According to r²SCAN, an O atom (bonded to 3 In and 1 Ga; 3.02 Å from the defect) at interstitial H (charge -1; as a hydroxyl; nearest metals In at 2.5 Å, In at 2.5 Å, In at 2.7 Å, Zn at 2.8 Å and Zn at 2.8 Å) in a-InGaZnO4 (cooling rate 3 K/ps) (remark: such values missed their lab check; a learned potential made the glass; it may ionize in a larger cell; metals trap two of the electrons, and in HSE06 such forms are almost never as stable as charge +1; includes a lasting rearrangement of the glass) has a ¹⁷O quadrupolar coupling constant C_Q of -2.35 MHz and a quadrupole asymmetry parameter η of 0.33.